First-principles data

rhombohedral Ba$_2$BiSbO$_6$, (0001) slab by r2SCAN+rVV10 => surface energy γ 0.97 J/m2
In3AlP4 (P-43m), (210) surface by r2SCAN+rVV10 => surface energy γ 1.17 J/m2
Pt$_2$CuIn (No. 123), (221) slab by r²SCAN => surface energy γ 1.52 J/m2
Sc6ReSb2 (P-62m), (11-20) surface by r2SCAN+rVV10 => surface energy γ 1.29 J/m2
Cs$_2$CO$_3$ (No. 14), (010) slab by r2SCAN+rVV10 => surface energy γ 0.33 J/m2
HfVAs (No. 139), (114) slab by r²SCAN => surface energy γ 1.80 J/m2
Fe3Ga3Si2 (P-1), (100) surface by r²SCAN => surface energy γ 1.27 J/m2
CaRh$_2$O$_4$ (No. 62), (201) slab by r2SCAN+rVV10 => surface energy γ 2.15 J/m2
Sc$_6$GeS$_3$ (No. 11), (10$\bar{3}$) slab by r²SCAN => surface energy γ 1.13 J/m2
HfRh$_3$Ge$_2$ (No. 194), (10$\bar{1}$4) slab by r²SCAN => surface energy γ 1.74 J/m2
HfTiW$_4$ (No. 216), (210) slab by r²SCAN => surface energy γ 3.31 J/m2
BiZr$_4$Te$_3$ (No. 187), (10$\bar{1}$2) slab by r2SCAN+D4 => surface energy γ 1.21 J/m2